Computed values

Hg1 K2 Te2 in I4/mmm; rMGGAC; hole effective mass (harmonic mean over directions): 0.968 m_0; median optical transition energy: 5.434 eV
Co1 Fe1 Rh1 Si1 in F-43m, +2% axial strain along [001] at fixed cross-section; MACE-MPA-0 (machine-learned potential); lowest optical-branch frequency at the BZ center (negative for an imaginary mode): 161.8 cm⁻¹
Ge2 Nb1 Ta2 in P4/mbm; MS-PBEl; heat of formation: -0.38 eV per atom
Al2 Fe7 in P-3m1; r2SCAN+rVV10; net spin moment: 1.91 μB/atom
MgCaAuAg in F-43m; DFT (PBEsol); mean atomic volume: 20.5 Å3/atom
wolframite-type gallium tantalate; TASK (remark: doubtful); hole effective mass (harmonic mean over directions): 2.191 m_0
Pt2B in P63/mmc, +0.75% biaxial strain in the (0001) plane; HSE06 hybrid DFT (remark: without LO-TO splitting); top zone-centre optical mode: 518 cm⁻¹
Cu3 S4 Sb1 in P-43m, uniaxial strain ε = +1.2% along [111]; PET-OMat-S (machine-learned potential); lowest optical-branch frequency at the BZ center (negative for an imaginary mode): 68.70 cm⁻¹